Calculated properties

According to DFT-PBEsol, LaFe2Ga [P63/mmc] has a bulk modulus of 98 GPa.
According to DFT-r2SCAN, Cd3 Mg1 S2 Te2 [Pmm2, #25] has a polycrystalline shear wave velocity of 1.787 km/s and an elastic Debye temperature θD of 194.0 K.
According to DFT (LDA), cubic PbZrO3 [Pm-3m, #221] (remark: doubtful) has a directional harmonic mean hole mass ⟨1/mh*⟩⁻¹ of 1.536 m0.
According to AM05, A15 Nb3Si [Pm-3n] (+0.8% uniaxial strain along [001]) has a density of electronic states g(E) within roughly 0.2 eV on either side of the Fermi level of 1.333 states/eV per atom.
According to DFT-PBEsol, Fe1 Ni4 Pt3 [Immm, #71] has a volume per atom of 12 Å³/atom.
According to PBEsol+DMFT, Ni3AuN [Pm-3m] has a largest local d moment surviving at long times in the paramagnet of 0.279 μB, a largest instantaneous d-shell moment m_inst of 1.068 μB and a quasiparticle mass enhancement factor m*/mb of 1.848.
At the MEAM (force field) level, CrCo4 [I4/m] shows a volume per atom of 11 Å³/atom.
At the DFT-HSE06 level, Ag1 Al1 Mo3 Ru3 [Pmm2, #25] (+3% shear strain between [010] and [001]) shows a calculated Eg of 0.0 eV.
At the DFT-PBEsol level, Al1 Nb1 O6 Sr2 [Fm-3m, #225] (+3% biaxial strain in the (001) plane, other dimensions held) (remark: doubtful) shows a directional harmonic mean hole mass ⟨1/mh*⟩⁻¹ of 1.197 m0.
According to PBEsol+D3(BJ), Ag2SnSe2Te [Cmc21] has a volume per atom of 28 Å³/atom.
According to MACE-MPA-0 (machine-learned potential), Gd3 O1 Sn1 [Pm-3m, #221] has a volume per atom of 23 Å³/atom.
At the DFT-PBEsol level, Sc2CoNiO6 [P21/c] shows a net magnetization of 0.1 μB/atom.
At the DFT-PBEsol level, Al2 Ca1 O6 Zr1 [R32, #155] shows a calculated Eg of 3.7 eV.
According to GFN1-xTB (tight binding), Al1 Ga4 In1 P6 [Pmm2, #25] has a lowest zone-center optical phonon frequency (negative if imaginary) of 49.94 cm-1.
According to PET-OMat-S (machine-learned potential), Mo1 Nb5 Sn2 [P-4m2, #115] (-2% biaxial strain in the (001) plane) has a volume per atom of 18 Å³/atom.
At the AM05 level, hexagonal SrNiO3 [P63/mmc, #194] (+0.8% biaxial strain in the (11-20) plane) shows a calculated lowest direct band-gap energy E_dir of 1.126 eV.
According to HSE03, Mn1 Ni2 Pt1 [P4/mmm, #123] (on the lattice of MnPtPd2) has a net magnetization of 1.6 μB/atom.
According to HSE06+D3, Hf1 Se3 [Cmcm, #63] (-0.5% biaxial strain in the (010) plane) has a unit-cell edge length a of 5.338 Å, a unit-cell parameter b of 19.36 Å, a lattice parameter c of 3.692 Å, a crystallographic density Dx of 7.232 g/cc, an average nearest-neighbor distance of 2.519 Å and a shortest Hf–neighbor distance in the first coordination shell of 2.694 Å.
According to TM, Co1 Ni5 [P-62m, #189] has a density of electronic states g(E) within roughly 0.2 eV on either side of the Fermi level of 1.448 states/eV per atom, a spin polarization near EF of -78.83 % and a largest local spin magnetic moment μ_spin of 1.861 μB.
According to DFT-HSE06, Pb5 S1 Se4 [C2/m, #12] has a shortest S–neighbor distance in the first coordination shell of 3.012 Å and a largest S–ligand distance in the first coordination shell of 3.018 Å.
At the SevenNet-0 (machine-learned potential) level, Ag7In [Fm-3m] shows a volume per atom of 19 Å³/atom.
At the AM05 level, FeGa6Ge2 [P-62m] shows a volume per atom of 16 Å³/atom.
At the DFT (LDA) level, Si7C [Pm] (+3% biaxial strain in the (100) plane) shows a density of electronic states g(E) within roughly 0.2 eV on either side of the Fermi level of 0.079 states/eV per atom.
At the EAM (force field) level, ZrAu6Al [P4/mmm] (remark: doubtful: it relaxed to a cell whose proportions differ from the given one's by over 8%) shows a bulk modulus of 125 GPa.